First-principles data

alpha-triniobium octabromide, freestanding sheet, 2 ML by rVV10 => WF 4.63 eV
YAuBi₂, (101) thin film, t_film ≈ 8 Å, surface ∥ parent {112}_tet by r²SCAN (remark: doubtful: this method may have relaxed the cell to another structure than the given one) => WF 4.02 eV
D019 Co3Pt (P63/mmc), (0001) surface, 6.1 Å film by HSEsol => WF 4.85 eV
Hf₂Nb₃TiC₆(100) surface (No. 12), 9.5 Å thin film by HSE06 => WF 3.55 eV
Rh₂Au₃Zn₄(101̄0) surface (No. 164), 11.1 Å thin film by HSE06 => WF 4.63 eV
SrMgAg, (100) film, about 8 Å thick (on the ordered crystal's own axes) by LDA => WF 3.57 eV
ordered Hf₀.₈Zr₀.₂Co(110) surface (No. 123), 8.8 Å thin film by r²SCAN (remark: doubtful) => WF 4.05 eV
HfTi₂Sb, (001) thin film, approximately 8 Å thick, indexed in the ordered unit cell, with Ta on the outermost Ti sites by PBEsol => WF 4.35 eV
TaNb₄Ga₃(101) surface (No. 140), 6.8 Å thin film by HSE06 => WF 3.87 eV
ordered Hf₀.₅Ti₀.₅Ni(010) surface (No. 11), 7.9 Å thin film by r²SCAN => WF 4.14 eV
TlSe-type In₀.₅Ga₀.₅Te(100) surface, 16.5 Å thin film by PBEsol => WF 4.64 eV
BaCa₂Mg₂In₂(112̄0) surface (No. 166), 12.7 Å thin film by PBEsol => WF 3.38 eV
BaScSn(100) surface (No. 129), 12.4 Å thin film by EV93 => WF 2.68 eV
MgLa₂Y(100) surface (No. 12), 13.1 Å thin film by r2SCAN+SOC => WF 3.06 eV
Ba₂Pt₂Al(112̄0) surface (No. 166), 4.4 Å thin film by r²SCAN => WF 2.06 eV
VTaCSe2, sheet by r²SCAN (remark: doubtful) => WF 4.93 eV
Y₂Pd₂In(100) surface (No. 127), 7.7 Å thin film by PBEsol => WF 3.21 eV
CaNiSi3 (I4mm), (100) surface, 8.1 Å film by HSE12s => WF 4.13 eV
InGa4Al (C2/m), (100) surface, 6.8 Å film by PBEsol => WF 4.21 eV
CrAl₄, (101) thin film, t_film ≈ 12 Å, surface ∥ parent {215}_tet, Au replacing the outermost Al by HSEsol (remark: doubtful) => WF 4.55 eV
Co₂TlSe₂(101) surface (No. 139), 3.6 Å thin film by PBEsol+SOC => WF 4.49 eV
gallium(III) nitride (GaN), (110) thin film, slab thickness of about 8 Å by vdW-DF3-opt1 => WF 4.92 eV
SrMoNiP₂(100) surface (No. 119), 3.9 Å thin film by PBEsol => WF 4.15 eV
AgS₂(001) surface (No. 205), 6.1 Å thin film by r²SCAN => WF 5.37 eV